First-principles data

| crystal | space group | case | functional | remark | result | lab value |
|---|---|---|---|---|---|---|
| Fe3CoSi4 | P3 | - | r2SCAN | - | ΔHf -0.3 eV per atom | - |
| alpha-SnSe | Pnma | - | r2SCAN+rVV10 | - | magnetization M 0.0 μ_B/atom | - |
| Ca3Mg2O2N2 | R-3m | - | HSE06 | - | calculated band gap 3.8 eV | - |
| TiMo2C2 | Cmcm | (001) surface plane | r2SCAN | - | E_surf 2.2 J/m^2 | - |
| NiSc4N3 | P63/mmc | - | r2SCAN | the magnetic order is undecided | magnetization M 0.0 μ_B/atom | - |
| Al4SiSe2 | P-3m1 | - | a learned potential, on a structure that the potential relaxed and DFT didn't | - | MLIP-relaxed volume (no DFT relaxation) 23.30 Å^3/atom; formation energy from a machine-learning potential on its own relaxed structure without DFT relaxation -0.364 eV per atom; ML-potential decomposition energy (negative if stable, structure relaxed by the potential and not by DFT) 152 meV atom⁻¹ | - |
| Fe2Co3Al | Cmmm | - | r2SCAN | - | maximum on-site magnetic moment 3.02 μ_B; volume magnetization μ0M 1.70 T; magnitude of the spin polarization at the Fermi level 97 %; energy of the lowest non-ferromagnetic order relative to the ferromagnetic state 178 meV per magnetic atom | - |
| MgVF4 | Pnma | temperature: 300, mass of: Mg, mass: 50.9 | Boltzmann equation in PET-OMat, on a structure that the potential relaxed and DFT didn't, with Mg's mass set to 50.9 | - | relative coherence contribution to the lattice thermal conductivity at 300 K (BTE, machine-learned potential, mass of one element modified) 6.00 %; relative contribution of four-phonon processes to the scattering of heat-carrying modes at 300 K, from the Boltzmann transport equation with a machine-learned potential and one element's atomic mass modified 7.0 %; κ-weighted median phonon MFP at 300 K with mass substitution on one element (Boltzmann transport, ML force field) 18.6 nm; a-axis phonon thermal conductivity κph at T = 300 K (Boltzmann transport, machine-learned force field, one element's mass artificially changed) 5.18 W/mK; κph,b (300 K, BTE with an ML potential, modified mass for one atomic species) 4.53 W/mK; lattice thermal conductivity along the c axis at 300 K (BTE, machine-learning potential) with the atomic mass of one element changed 13.56 W/mK | - |
| KAcO2 | P21/c | - | r2SCAN+rVV10 | - | V/N 19 Å^3/atom | - |
| ordered ScCd0.5Zn0.5 | Fm-3m | - | r2SCAN | - | magnetization M 0.0 μ_B/atom | - |
| Cs2Pd3PtSe6 | R-3m | temperature: 300, carriers: electrons, doping: 19 | r2SCAN | - | AMSET n-type PF_best/PF_worst at 300 K and the optimal doping for the best axis 2.9; peak n-type ZT at 300 K with an assumed lattice thermal conductivity 1.06; electron DP constant 1.1 eV; high-frequency dielectric constant ε∞ used in the AMSET calculation 8.7 | - |
| HgIn6Te4 | P-1 | - | r2SCAN+rVV10 | - | Drude plasma frequency for E ∥ a 3.72 eV; unscreened plasma frequency along b 3.77 eV; plasma energy along the c direction 3.45 eV; largest principal value of the plasma frequency tensor 3.89 eV | - |
| SnSiTe2 | Cm | - | HSE06 | - | calculated band gap 0.4 eV | - |
| CsCuAuNbTe4 | Pna21 | - | r2SCAN+rVV10 | - | modulus of rigidity 12 GPa; Young modulus 31 GPa | - |
| Li4Zr3S8 | R-3m | - | r2SCAN | - | magnetization M 0.0 μ_B/atom | - |
| KIn3S5 | R32 | - | r2SCAN+rVV10 | - | modulus of rigidity 13 GPa; Young modulus 32 GPa | - |
| KBaBi | P63/mmc | - | r2SCAN+rVV10 | - | ΔHf -0.9 eV per atom | - |
| W5Mo | Cmmm | - | r2SCAN+rVV10 | - | magnetization M 0.0 μ_B/atom | - |
| CrSiS3 | R-3 | temperature: 300, mass of: Cr, mass: 27.0 | Boltzmann equation in r2SCAN+rVV10, with Cr's mass set to 27 | without scattering by spins | average lattice thermal conductivity at 300 K (BTE, r2SCAN) with the atomic mass of one element changed 32.89 W/mK; lattice thermal conductivity along the most conductive direction at 300 K (BTE, r2SCAN, atomic mass of one element changed) 47.80 W/mK; smallest principal component of the lattice thermal conductivity tensor at 300 K from the Boltzmann transport equation with r²SCAN and a modified mass for one element 3.06 W/mK; r2SCAN-BTE phonon thermal conductivity anisotropy factor (highest/lowest direction) at 300 K after changing the atomic mass of one element 15.61; r2SCAN BTE isotope-pure κph at T = 300 K, averaged over directions, with one element assigned a different mass 33.44 W/mK; a-axis lattice thermal conductivity κ_lat at 300 K with mass substitution on one element (r2SCAN, phonon BTE) 47.80 W/mK | - |
| As2S3 | Pmn21 | - | DD-r2SCANH with spin-orbit coupling | - | DD-r²SCANH direct–fundamental gap difference Eg,dir − Eg 0.12 eV | - |
| Na3BeF5 | I4/mcm | - | r2SCAN | - | calculated band gap 7.1 eV | - |
| chalcopyrite CuAlS2 | - | - | SCAN | - | ρ_calc 3.52 g cm⁻³ | density 3.47 g/cm³ (chalcopyrite) |
| Mg2Sn2AsP3 | C2 | - | r2SCAN+rVV10 | - | modulus of rigidity 28 GPa; Young modulus 73 GPa | - |
| WC-type VN | P-6m2 | (11-20) surface | r2SCAN | - | E_vac − EF 4.2 eV | VN (Fm-3m): work function 3.56 eV |